{"formula": "a-SiCaON (24.8 at.% Si, 20.3 at.% Ca, 24.7 at.% O and 30.2 at.% N)", "xc": "DFT (r2SCAN)", "remark": "a learned potential made the glass", "static dielectric constant": 11.3}
{"formula": "amorphous silicon boron magnesium aluminum oxide (B/(Si+B+Mg+Al) = 0.24, Mg/(Si+B+Mg+Al) = 0.19, Al/(Si+B+Mg+Al) = 0.07)", "xc": "DFT (r2SCAN)", "remark": "a learned potential made the glass", "static dielectric constant": 5.21}
{"formula": "amorphous boron silicon phosphorus lithium oxide (Si/(B+Si+P+Li) = 0.26, P/(B+Si+P+Li) = 0.11, Li/(B+Si+P+Li) = 0.1)", "xc": "DFT (r2SCAN)", "remark": "a learned potential made the glass", "static dielectric constant": 4.41}
{"formula": "a-SiN (atomic ratio Si:N = 95:5, ρ = 2.368 g/cm³)", "xc": "DFT (r2SCAN)", "remark": "a learned potential made the glass", "static dielectric constant": 15.9}
{"formula": "amorphous Ge44P14Te24Se18", "xc": "DFT (r2SCAN)", "remark": "a learned potential made the glass", "static dielectric constant": 23.2}
{"formula": "amorphous zirconium aluminum titanium oxide (Al/(Zr+Al+Ti) = 0.37, Ti/(Zr+Al+Ti) = 0.05)", "xc": "DFT (r2SCAN)", "remark": "a learned potential made the glass", "static dielectric constant": 18.7}
{"formula": "amorphous hafnium silicon tantalum oxide (Si/(Hf+Si+Ta) = 0.29, Ta/(Hf+Si+Ta) = 0.2)", "xc": "DFT (r2SCAN)", "remark": "a learned potential made the glass", "static dielectric constant": 12.3}
{"formula": "a-HfZrON (27.8 at.% Hf, 7.9 at.% Zr, 50.2 at.% O and 14.1 at.% N)", "xc": "DFT (r2SCAN)", "remark": "a learned potential made the glass", "static dielectric constant": 23.7}